Computed values

According to r²SCAN, Si on Hf's site next to Ti on Hf's site in HfSiO4 [I41/amd] (in its lowest form at each charge) (remark: not checked against measurements) has a V_rel (q = -1, E_F = VBM) of -9.5 Å^3 and an Ω_rel for q = -1 with E_F at the conduction-band minimum of -13.5 Å^3.
According to optB88-vdW//rev-vdW-DF2, Ni(CH2CHCH2)2 adsorbed on Ni-terminated δ-Ni2Si(100) (axes b < a < c) precovered with 7.6 H per nm² (1.05 nm² of surface per periodic cell) (remark: the same calculation in rev-vdW-DF2 missed its lab check on clean surfaces; it binds differently on the clean surface) has a change in adsorption energy relative to the clean surface (positive = weaker binding) of 0.49 eV.